First-principles data

With harmonic transition-state theory on RPBE//rev-vdW-DF2, we obtain for the elementary step CH2CH* + O* → CH2C* + OH* on Ru(10-15) a log10 of the forward rate constant in site⁻¹ s⁻¹ at 200 °C and unit coverages of 0.0, a log10 of the forward rate constant in site⁻¹ s⁻¹ at 300 °C and unit coverages of 2.4, a log10 of the forward rate constant in site⁻¹ s⁻¹ at 400 °C and unit coverages of 4.0 and a 300 °C reverse rate constant per site at unit coverages, log10(k/s⁻¹) of -0.7.